Calculated properties

r2SCAN gives half-Heusler NiGdSb an average spin moment m_s per Gd site including the moments it induces of 7 μ_B.
r2SCAN gives Al5Cr [R-3c, rhombohedral] an average spin moment m_s per Cr site including the moments it induces of 1.42 μ_B.
r2SCAN+U+rVV10 predicts that ordered K0.5Na0.5FeBr3 [C2/c, monoclinic] has an average spin moment m_s per Fe site including the moments it induces of 4 μ_B.
r2SCAN predicts that Zr3Hf2Sb3 [P6_3/mcm, hexagonal] has an average spin moment m_s per Zr site including the moments it induces of 0.43 μ_B.
r2SCAN+U predicts that MoScSr4O8 [P2/m, monoclinic] has an average spin moment m_s per Mo site including the moments it induces of 1 μ_B.
r2SCAN+U gives MoAl2La3O9 [P-3m1, trigonal] an average spin moment m_s per Mo site including the moments it induces of 3 μ_B.
r2SCAN predicts that MnMgTl2O6 [R3, rhombohedral] has an average spin moment m_s per Mn site including the moments it induces of 3 μ_B.
r2SCAN+rVV10 gives CaOsBr6 [C2/m] an average spin moment m_s per Os site including the moments it induces of 2 μ_B.